{"compound": "Hf2YCaN4", "space_group": "Imma", "method": "r2SCAN", "energy width ΔE of the transparent range above the lowest plasmon resonance [eV]": 0.92, "bandwidth of hyperbolic dispersion [eV]": 0.00, "C*": 30, "L* value": 33, "CIE a*": 1, "b*": -30}
{"compound": "Zr12Mg3N16", "space_group": "R-3m", "method": "r2SCAN", "energy width ΔE of the transparent range above the lowest plasmon resonance [eV]": 0.13, "bandwidth of hyperbolic dispersion [eV]": 0.00, "C*": 5, "L* value": 40, "CIE a*": -1, "b*": -5}
{"compound": "NbNa4O4", "space_group": "P2/c", "method": "r2SCAN", "energy width ΔE of the transparent range above the lowest plasmon resonance [eV]": 2.95, "bandwidth of hyperbolic dispersion [eV]": 1.40, "C*": 10, "L* value": 27, "CIE a*": 7, "b*": -7}
{"compound": "Li4MgZr15N20", "space_group": "Pm", "method": "r2SCAN", "energy width ΔE of the transparent range above the lowest plasmon resonance [eV]": 0.41, "bandwidth of hyperbolic dispersion [eV]": 0.00, "C*": 20, "L* value": 45, "CIE a*": 0.00, "b*": -20}
{"compound": "BaNi4F12", "space_group": "Im-3", "method": "r2SCAN", "energy width ΔE of the transparent range above the lowest plasmon resonance [eV]": 4.70, "bandwidth of hyperbolic dispersion [eV]": 0.00, "C*": 31, "L* value": 14, "CIE a*": 30, "b*": -9}
{"compound": "WK12O6", "space_group": "P-3", "method": "r2SCAN", "energy width ΔE of the transparent range above the lowest plasmon resonance [eV]": 2.06, "bandwidth of hyperbolic dispersion [eV]": 0.18, "C*": 99, "L* value": 75, "CIE a*": 20, "b*": 97}
{"compound": "Bi5Ba2K3O15", "space_group": "R-3m", "method": "r2SCAN+rVV10", "energy width ΔE of the transparent range above the lowest plasmon resonance [eV]": 0.30, "bandwidth of hyperbolic dispersion [eV]": 0.00, "C*": 4, "L* value": 38, "CIE a*": -3, "b*": -4}
{"compound": "BaSr2BiF4", "space_group": "P4mm", "method": "r2SCAN", "energy width ΔE of the transparent range above the lowest plasmon resonance [eV]": 1.38, "bandwidth of hyperbolic dispersion [eV]": 1.81, "C*": 54, "L* value": 54, "CIE a*": 39, "b*": 37}
{"compound": "spinel LiTi2O4", "space_group": "Fd-3m", "method": "r2SCAN", "energy width ΔE of the transparent range above the lowest plasmon resonance [eV]": 2.61, "bandwidth of hyperbolic dispersion [eV]": 0.00, "C*": 16, "L* value": 31, "CIE a*": -6, "b*": -15}
{"compound": "NbIn2S2", "space_group": "P63/mmc", "method": "r2SCAN", "energy width ΔE of the transparent range above the lowest plasmon resonance [eV]": 0.00, "bandwidth of hyperbolic dispersion [eV]": 0.54, "C*": 10, "L* value": 78, "CIE a*": 7, "b*": 7}
{"compound": "Ti8O5N3F8", "space_group": "P4/mmm", "method": "r2SCAN", "energy width ΔE of the transparent range above the lowest plasmon resonance [eV]": 0.00, "bandwidth of hyperbolic dispersion [eV]": 0.37, "C*": 16, "L* value": 41, "CIE a*": 14, "b*": -7}
{"compound": "WNbS4", "space_group": "P-6m2", "method": "r2SCAN", "energy width ΔE of the transparent range above the lowest plasmon resonance [eV]": 0.12, "bandwidth of hyperbolic dispersion [eV]": 0.28, "C*": 8, "L* value": 63, "CIE a*": 2, "b*": -8}